Computed values

1. fluorite-type CoSi2 (Fm-3m), (111) surface, 9.2 Å film: GGA-PBEsol work function 5.22 eV; vs experiment: CoSi2 (Fm-3m): work function = 4.55 eV (polycrystal)